| Crystal | Symmetry | Case | Functional | Result |
|---|---|---|---|---|
| IrCoMn2Si2 | #26 | - | revPBE | density of states within about 0.4 eV of the Fermi energy 0.675 states/eV per atom; DOS spin polarization near E_F -17.03 %; highest spin moment of any atom 2.907 Bohr magnetons |
| NbSeSBr2 | #12 | isolated sheet, 1 layer thick | HSE06@PBE | ionization potential 5.9 eV |